DFT results

- Ru (space group Fm-3m), under a constant hydrostatic tension of 2 GPa, in tension along [111], other stresses relaxed, stress and strain counted from the hydrostatic state: r²SCAN transverse strain (perpendicular to the load and to [1-10], at 1% tensile strain) -0.2 %, transverse strain (perpendicular to the load and to [1-10], at 2.5% tensile strain) -0.4 %